First-principles data

harmonic transition-state theory on optB88-vdW//rev-vdW-DF2 gives the surface reaction CH3CH(CH3)OH_ads → CH3CH(CH2)OH_ads + H_ads on Ru(0001) with 2.9 × 10¹⁴ cm⁻² of preadsorbed PF3 (1.02 nm² cell) (remark: the same calculation in rev-vdW-DF2 missed its lab check on clean surfaces' barriers; may be too fast, as any rise to the separated fragments isn't counted) a base-10 logarithm of the forward reaction rate constant in s⁻¹ at 200 °C of 5.8, a base-10 logarithm of the forward reaction rate constant in s⁻¹ at 300 °C of 6.9 and a base-10 logarithm of the forward reaction rate constant in s⁻¹ at 400 °C of 7.6. harmonic transition-state theory on RPBE//rev-vdW-DF2 predicts that the reaction Ir(CH2CHCH2)3* + O* → Ir(CH2CHCH2)2* + CH2CH(CH2)O* on Ir(100) (remark: only an estimate, as no saddle converged) has a lg(kf/s⁻¹) at 200 °C, site-normalised, unit coverages of 10.2, a lg(kf/s⁻¹) at 300 °C, site-normalised, unit coverages of 10.6, a lg(kf/s⁻¹) at 400 °C, site-normalised, unit coverages of 10.9 and a log10 kb (s⁻¹ per site, unit coverages) at 300 °C of -13.1. harmonic transition-state theory on r2SCAN+rVV10//rev-vdW-DF2 predicts that SiH2I2(ads) → SiHI2(ads) + H(ads) on Si-terminated CoSi2(111), iPr-dad-precovered at 0.7 nm⁻² (1.49 nm² cell, iPr-dad: 1,4-diisopropyl-1,4-diazabutadiene) (remark: the same calculation in rev-vdW-DF2 missed its lab check on clean surfaces' barriers; the saddle is mainly another motion than the bond's breaking) has a base-10 logarithm of the forward reaction rate constant in s⁻¹ at 200 °C of 9.7, a base-10 logarithm of the forward reaction rate constant in s⁻¹ at 300 °C of 10.1, a base-10 logarithm of the forward reaction rate constant in s⁻¹ at 400 °C of 10.4, a log10 kb (s⁻¹ per site, unit coverages) at 300 °C of -3.8 and a log10 of the reactive sticking probability at 300 °C, assuming no blocking by the layer of -1.3. harmonic transition-state theory on optB88-vdW//rev-vdW-DF2 predicts that the reaction cyclo[CH2CHCHCHCHCH]* → C6H6* + H* on Si/Ti-terminated Ti5Si3(0001) (remark: the same calculation in rev-vdW-DF2 missed its lab check on barriers; the program warned about an electronic state) has a base-10 logarithm of the forward reaction rate constant in s⁻¹ at 200 °C of 8.3, a base-10 logarithm of the forward reaction rate constant in s⁻¹ at 300 °C of 9.3, a base-10 logarithm of the forward reaction rate constant in s⁻¹ at 400 °C of 9.9 and a log10 kb (s⁻¹ per site, unit coverages) at 300 °C of -3.5. harmonic transition-state theory on optB88-vdW//rev-vdW-DF2 predicts that CHNH2* → CHNH* + H* on θ-CuAl2(101) (Al/Cu-terminated) (remark: the same calculation in rev-vdW-DF2 missed its lab check on barriers) has a base-10 logarithm of the forward reaction rate constant in s⁻¹ at 200 °C of 4.0, a base-10 logarithm of the forward reaction rate constant in s⁻¹ at 300 °C of 5.6, a base-10 logarithm of the forward reaction rate constant in s⁻¹ at 400 °C of 6.8 and a log10 kb (s⁻¹ per site, unit coverages) at 300 °C of 2.3. harmonic transition-state theory on optB88-vdW//rev-vdW-DF2 predicts that the SiH2SiH2* → 2SiH2* step on Si-terminated Mo3Si(110) + 4.4 Cl/nm² (1.35 nm² cell) (remark: the same calculation in rev-vdW-DF2 missed its lab check on clean surfaces' barriers; the barrier may be too high, as the path starts above the reactants' lowest state; no saddle was found on the path) has a base-10 logarithm of the forward reaction rate constant in s⁻¹ at 200 °C of 7.1, a base-10 logarithm of the forward reaction rate constant in s⁻¹ at 300 °C of 8.2, a base-10 logarithm of the forward reaction rate constant in s⁻¹ at 400 °C of 9.0 and a log10 kb (s⁻¹ per site, unit coverages) at 300 °C of 5.2. harmonic transition-state theory on r2SCAN+rVV10//rev-vdW-DF2 gives the reaction CH3OH* → CH3* + OH* on Mo(110) precovered with 12.5 CO per nm² (1.12 nm² cell) (remark: the same calculation in rev-vdW-DF2 missed its lab check on clean surfaces' barriers) a base-10 logarithm of the forward reaction rate constant in s⁻¹ at 200 °C of 0.7, a base-10 logarithm of the forward reaction rate constant in s⁻¹ at 300 °C of 2.8, a base-10 logarithm of the forward reaction rate constant in s⁻¹ at 400 °C of 4.4, a log10 kb (s⁻¹ per site, unit coverages) at 300 °C of -7.6 and a log10 of the reactive sticking probability at 300 °C, assuming no blocking by the layer of -6.9. harmonic transition-state theory on optB88-vdW//rev-vdW-DF2 gives the reaction Rh(C2H4)2(Cp)* → Rh(C2H4)2* + (Cp)* on Rh(211) precovered with 7.9 O per nm² (1.78 nm² cell) (remark: the same calculation in rev-vdW-DF2 missed its lab check on clean surfaces' barriers; the layer rearranges into a higher form than its reference, and a lower one may exist; an adsorbate's ring lies on the surface, and has nearly left its metal; an adsorbed state may be short-lived; only an estimate, as no saddle converged; may be too fast, as any rise to the separated fragments isn't counted) a base-10 logarithm of the forward reaction rate constant in s⁻¹ at 200 °C of 13.0, a base-10 logarithm of the forward reaction rate constant in s⁻¹ at 300 °C of 13.1 and a base-10 logarithm of the forward reaction rate constant in s⁻¹ at 400 °C of 13.1. harmonic transition-state theory on rev-vdW-DF2 predicts that the reaction Al(CH3CH(CH2)CH3)2(Cp)* → Al(CH3CH(CH2)CH3)(Cp)* + CH3CH(CH2)CH3* on Al-terminated NiAl(100) (remark: this method missed its lab check on barriers; a bond is so stretched that an adsorbate may be little more than its pieces; an adsorbate's ring lies on the surface, and has nearly left its metal) has a base-10 logarithm of the forward reaction rate constant in s⁻¹ at 200 °C of 4.6, a base-10 logarithm of the forward reaction rate constant in s⁻¹ at 300 °C of 5.9 and a base-10 logarithm of the forward reaction rate constant in s⁻¹ at 400 °C of 6.9. harmonic transition-state theory on rev-vdW-DF2 predicts that the SiH3N(CH3)2* → SiH2N(CH3)2* + H* elementary reaction on Si-terminated IrSi ((011) facet, axes b < a < c) with an F precoverage of 5.1 per nm² (1.57 nm² cell) (remark: this method missed its lab check on clean surfaces' barriers; it may split as it lands; only an estimate, as no saddle converged; may be too fast, as any rise to the separated fragments isn't counted) has a base-10 logarithm of the forward reaction rate constant in s⁻¹ at 200 °C of 10.8, a base-10 logarithm of the forward reaction rate constant in s⁻¹ at 300 °C of 11.1 and a base-10 logarithm of the forward reaction rate constant in s⁻¹ at 400 °C of 11.4. harmonic transition-state theory on r2SCAN+rVV10//rev-vdW-DF2 predicts that the reaction MoH2Cp2* → MoH2(cyclo[CCHCHCHCH])(Cp)* + H* on Si-terminated tetragonal MoSi2(112) precovered with 3.0 (Cp) per nm² (1.65 nm² cell) (remark: the same calculation in rev-vdW-DF2 missed its lab check on clean surfaces' barriers; the search may have missed a lower arrangement of the layer; may be too fast, as any rise to the separated fragments isn't counted) has a base-10 logarithm of the forward reaction rate constant in s⁻¹ at 200 °C of 0.0, a base-10 logarithm of the forward reaction rate constant in s⁻¹ at 300 °C of 2.2, a base-10 logarithm of the forward reaction rate constant in s⁻¹ at 400 °C of 3.7 and a log10 of the reactive sticking probability at 300 °C, assuming no blocking by the layer of -7.0. harmonic transition-state theory on r2SCAN+rVV10//rev-vdW-DF2 gives the NH3* + F* → NH2* + HF* reaction on η2-phase CuAl(001) (Al/Cu-terminated, b < c < a) (remark: the same calculation in rev-vdW-DF2 missed its lab check on barriers; a lower minimum lies just before the saddle) a lg(kf/s⁻¹) at 200 °C, site-normalised, unit coverages of -7.2, a lg(kf/s⁻¹) at 300 °C, site-normalised, unit coverages of -3.8 and a lg(kf/s⁻¹) at 400 °C, site-normalised, unit coverages of -1.4.